First-principles data

According to r2SCAN, an In atom (bonded to 6 O; to 5 O without the defect; 3.63 Å from the defect) at an O vacancy (charge 0; the missing O was bonded to 1 In, 2 Ga and 1 Zn; nearest metals Ga at 1.7 Å, Zn at 1.8 Å, In at 2.4 Å, Ga at 2.5 Å and Ga at 3.4 Å) in low-density a-InGaZnO$_{4}$ model with ρ = 5.53 g·cm⁻³ (remark: not checked against measurements; a learned potential made the glass; with the core hole its sign may differ) has a ΔE$_{B}$(In 1s, initial state) with respect to the pristine-film In average of -0.17 eV and a ΔE$_{B}$(In 1s, initial state) with respect to the same site in the defect-free cell of -0.04 eV.